Calculated properties

According to revTPSS, orthorhombic HgZn$_{2}$STe$_{2}$ (space group Imm2, #44) (remark: doubtful: it includes the strain energy of another functional's geometry) has an energy of formation of -0.30 eV per atom.
At the TPSS level, rhombohedral TiHf$_{2}$N$_{2}$ (space group R3m, #160) (remark: doubtful: it includes the strain energy of another functional's geometry) shows an energy of formation of -1.38 eV per atom.
According to r2SCAN, tetragonal Ga$_{2}$AlInSb$_{4}$ (space group I$\bar{4}$, #82) has an energy of formation of -0.24 eV per atom.
At the r2SCAN level, BaTiO3 (space group P21/m) shows an energy of formation of -3.34 eV per atom. In the lab, BaTiO3 (P4mm) shows a formation enthalpy of -1647 kJ/mol (298 K).
At the PBEsol level, orthorhombic NbTaGe (space group Fmmm, #69) shows an energy of formation of -0.39 eV per atom.
At the SCAN level, Bi2Sb2SeSTe4 (space group P2/m) (remark: doubtful: it includes the strain energy of another functional's geometry) shows an energy of formation of -0.19 eV per atom.
According to PBEsol, monoclinic ordered Ba$_{0.375}$Sr$_{0.625}$Sn$_{2}$ (space group Pm, #6) has an energy of formation of -0.56 eV per atom.
According to optB88-vdW, orthorhombic Sn$_{3}$Rh$_{2}$IrMn$_{3}$Ti$_{3}$ (space group Imm2, #44) (remark: doubtful: it includes the strain energy of another functional's geometry) has an energy of formation of -0.43 eV per atom.